Simulation summary

[optB88-vdW] In8La2Rh in P4/mmm: N(E) within ~0.4 eV of E_F = 0.436 states/eV per atom
[N12-SX] Ca2Ir4LiSi3 in P-4m2: N(E) within ~0.2 eV of E_F = 0.234 states/eV per atom
[OFR2] HfS2Se2Ta in C2/m, (100) biaxial strain, ε = -0.75%: calculated energy band gap = 0.0 eV
[PBEsol] CoNiSi2 in Pmc2_1, (001) biaxial strain, ε = +1%: N(E) within ~0.2 eV of E_F = 0.337 states/eV per atom, elastic strain energy = 2.154 meV/atom, average in-plane stress (σ_xx + σ_yy)/2 (tensile > 0) = 2.861 GPa
[SevenNet-l3i5 (machine-learned potential)] CdFeZn5 in Ama2: lowest q = 0 optical phonon frequency ν_opt (minus sign if imaginary) = 37.59 cm-1
[vdW-DF2] Cu3Ge4O12Sr in Im-3: V/N = 11 Å³/atom
[PET-OMat-S (machine-learned potential)] V2ZrPd4Ge2Si2 in Immm: bulk modulus B_0 = 134 GPa
[PBEsol] Al2NiY in Cmcm: V/N = 17 Å³/atom
[HSE06] FeNb6Pd in Pm-3: calculated energy band gap = 0.0 eV
[PBEsol] Al4CoRu3 in I4/mmm, (110) biaxial strain, ε = +1%: N(E) within ~0.2 eV of E_F = 0.676 states/eV per atom, elastic strain energy = 2.747 meV/atom, average in-plane stress (σ_xx + σ_yy)/2 (tensile > 0) = 3.539 GPa
[PBEsol] Rh2Ta in Immm: polycrystalline transverse sound velocity = 2.501 km s⁻¹, θ_D from elastic constants = 340.9 K
[HSE06] AlPbRh4Sc2 in P4/mmm (remark: without LO-TO splitting): highest phonon wavenumber at q = 0 (without LO–TO splitting) = 320 cm-1